hexagonal NaTaW2N4 (P63/mmc) / r2SCAN / K_0: 249 GPa